Within DFT-r2SCAN, MoO6Sr3 (R-3) is found to have a vibrational free energy at 50 K of 57 meV per atom, a vibrational free energy at 100 K of 55 meV per atom, a vibrational free energy at 200 K of 44 meV per atom, a vibrational free energy at 298 K of 25 meV per atom, a vibrational free energy at 600 K of -72 meV per atom and a vibrational free energy at 1000 K of -258 meV per atom.